Compound; System; Theory; Remark; Energy referenced to the wurtzite polymorph [meV per formula unit]
rocksalt-structured GaN with substitutional Zr (12.5% of cation sites) and charge-compensating cation vacancies (4.17% of cation sites); fully relaxed, single Ga40Zr6N48 SQS; HSE06 on r2SCAN+rVV10 geometries; the same calculation in r2SCAN+rVV10 missed its lab check; 640.9
zinc blende ZnO with Mg on 50% of the cation sites; stress-free, one quasi-random Zn24Mg24O48 cell; DFT (PBEsol); not checked against measurements; 32.0
rock salt Al0.75Sc0.25N with O on 12.5% of the anion sites and compensating vacancies on 4.17% of the cation sites; stress-free, one quasi-random Al34Sc12N42O6 cell; HSE06 on r2SCAN+rVV10 geometries; the same calculation in r2SCAN+rVV10 missed its lab check; 145.5
zinc blende GaN co-doped with 12.5% Li and 12.5% Nb on the cation sites; fully relaxed, single Ga36Li6Nb6N48 SQS; DFT-LDA; not checked against measurements; -44.4
layered hexagonal (held flat) ZnO with In on 4.17% of the cation sites and compensating vacancies on 2.08% of the cation sites; stress-free, one quasi-random Zn45In2O48 cell; HSE06 on r2SCAN+rVV10 geometries; not checked against measurements; 104.3
rock salt Al0.67Sc0.33N with Ge on 18.8% of the cation sites and compensating vacancies on 6.25% of the cation sites; stress-free, one quasi-random Al20Sc16Ge9N48 cell; HSE06 on r2SCAN+rVV10 geometries; the same calculation in r2SCAN+rVV10 missed its lab check; 152.8
zinc blende AlN co-doped with 16.7% Ca and 16.7% Si on the cation sites; fully relaxed, single Al32Ca8Si8N48 SQS; DFT (PBEsol); not checked against measurements; 58.6
Be-doped rocksalt Al0.67Sc0.33N with 12.5% cation substitution and charge-compensating vacancies on 4.17% of the nitrogen sites; fully relaxed, single Al26Sc16Be6N46 SQS; r2SCAN+rVV10; this method missed its lab check; 81.8